{"compound": "BAlAs2", "space_group": "P-4m2, #115", "system": "Vac_As[0] center, 32-atom cell, from the pure elements", "method": "revPBE+D3(BJ)", "remark": "doubtful: it includes the strain energy of another functional's geometry", "E_f [eV]": 2.98}
{"compound": "ordered Ga0.5Al0.5P", "space_group": "R3m, #160", "system": "Al_Ga[0] center, 28-atom cell, from the pure elements", "method": "DFT (PBEsol)", "remark": "doubtful: it includes the strain energy of another functional's geometry", "E_f [eV]": -0.35}
{"compound": "SeS", "space_group": "C2", "system": "neutral S-on-Se antisite (site 1 of 2), 24-atom cell, S-rich", "method": "TPSS", "remark": "doubtful: it includes the strain energy of another functional's geometry", "E_f [eV]": 0.26}
{"compound": "TiPtSi", "space_group": "Pnma", "system": "neutral Si-on-Ti antisite, 24-atom cell, from the pure elements", "method": "DFT (PBEsol)", "E_f [eV]": 3.66}
{"compound": "ordered Si0.5Ge0.25Sn0.25", "space_group": "P-4m2, #115", "system": "Vac_Ge[0] center, 32-atom cell, from the pure elements", "method": "DFT (PBEsol)", "E_f [eV]": 3.10}
{"compound": "hexagonal cadmium monosulfide", "system": "Vac_Cd[0] center, 36-atom cell, S-rich", "method": "DFT (PBEsol)", "E_f [eV]": 2.75}
{"compound": "C11b Hf2Cu", "system": "Vac_Cu[0] center, 27-atom cell, Hf-rich", "method": "DFT (r2SCAN)", "E_f [eV]": 0.88}
{"compound": "ordered WGe0.25Si1.75", "space_group": "Amm2, #38", "system": "Ge_W[0] center (next to 10 Si), 24-atom cell, from the pure elements", "method": "PET-MAD-S 1.6 (machine-learned potential)", "E_f [eV]": 5.26}
{"compound": "SrPd3O4", "space_group": "Pm-3n, #223", "system": "Vac_Sr[0] center, 32-atom cell, from the pure elements", "method": "DFT (r2SCAN)", "E_f [eV]": 7.43}
{"compound": "ordered Si0.5Ge0.5", "space_group": "R3m, #160", "system": "Ge_i[0] center, 32-atom cell, Ge-rich", "method": "DFT (PBE)", "remark": "doubtful", "E_f [eV]": 3.33}
{"compound": "Ge3Si4", "space_group": "Cm, #8", "system": "Si_Ge[0] center (site 3 of 6), 42-atom cell, Si-rich", "method": "DFT (r2SCAN)", "remark": "doubtful: it includes the strain energy of another functional's geometry", "E_f [eV]": 0.01}
{"compound": "YBiGa2O6", "space_group": "R3, #146", "system": "Vac_Ga[0] center (site 1 of 2), 30-atom cell, from the pure elements", "method": "MACE-MPA-0 (machine-learned potential)", "E_f [eV]": 5.52}
{"compound": "B2NP", "space_group": "P3m1, #156", "system": "Vac_B[0] center (3-fold site), 36-atom cell, from the pure elements", "method": "DFT-LDA", "remark": "doubtful: it includes the strain energy of another functional's geometry", "E_f [eV]": -0.12}
{"compound": "ZrTiN2", "space_group": "P4/mmm", "system": "neutral Zr-on-Ti antisite, under +1.5% of biaxial strain in the (001) plane, 32-atom cell, from the pure elements", "method": "DFT (r2SCAN)", "remark": "doubtful: it includes the strain energy of another functional's geometry", "E_f [eV]": -0.21}
{"compound": "SnPb3Te4", "space_group": "Pm-3m, #221", "system": "Vac_Pb[0] center, 32-atom cell, from the pure elements", "method": "DFT (PBEsol)", "E_f [eV]": 1.84}
{"compound": "SrAu5", "space_group": "P6/mmm, #191", "system": "Vac_Au[0] center (8-fold site), 36-atom cell, Au-rich", "method": "SevenNet-0 (machine-learned potential)", "E_f [eV]": 0.52}
{"compound": "ordered W0.75Mo0.25Si2", "space_group": "P2/m, #10", "system": "Vac_W[0] center (site 1 of 2), 24-atom cell, from the pure elements", "method": "DFT-LDA", "remark": "doubtful: it includes the strain energy of another functional's geometry", "E_f [eV]": 3.55}
{"compound": "Ga2NAs", "space_group": "R3m", "system": "neutral H interstitial, 28-atom cell, from the pure elements", "method": "DFT (PBE)", "E_f [eV]": -0.08}
{"compound": "Nb3Ti5Si8", "space_group": "Cmmm, #65", "system": "Vac_Nb[0] center (next to 2 Nb, 8 Si and 2 Ti), 32-atom cell, from the pure elements", "method": "DFT (PBE)", "E_f [eV]": 1.75}
{"compound": "Pb3ZrTi2O9", "space_group": "Pmm2", "system": "neutral O vacancy (site 6 of 6), 30-atom cell, from the pure elements", "method": "MACE-MPA-0+D3(BJ) (machine-learned potential)", "E_f [eV]": 5.07}
{"compound": "NaAgO", "space_group": "I4/mmm, #139", "system": "Ag_Na[0] center, 36-atom cell, from the pure elements", "method": "DFT (PBEsol)", "E_f [eV]": 2.30}
{"compound": "hafnium silicon selenide", "space_group": "Pmmn, #59", "system": "Vac_Se[0] center, under -1% of biaxial strain in the (100) plane, 24-atom cell, from the pure elements", "method": "PET-OMat-S (machine-learned potential)", "E_f [eV]": 3.00}
{"compound": "ordered Mg0.75Cd0.25O", "space_group": "Pm-3m, #221", "system": "Mg_Cd[0] center, 32-atom cell, from the pure elements", "method": "PBE+D3(BJ)", "remark": "doubtful: it includes the strain energy of another functional's geometry", "E_f [eV]": -4.62}
{"compound": "TaWS2Se2", "space_group": "P3m1, #156", "system": "Vac_Se[0] center (next to 3 W), 24-atom cell, from the pure elements", "method": "PBE+D3(BJ)", "E_f [eV]": 3.39}